First-principles data

[PBEsol on HSE06 geometries] wurtzite AlN (space group P63mc), Ca on Al's site next to Ti on Al's site, charge -1, spin 1/2, about Cs symmetry, nucleus: Al with 4 N at 1.86 to 1.90 Å, 3.12 Å from the atom with the most spin, mean of 2 alike (remark: the isotropic part lacks core polarization): a_iso(²⁷Al) = 9.08 MHz, ²⁷Al anisotropic hyperfine constant b (A∥ = a + 2b) = 1.14 MHz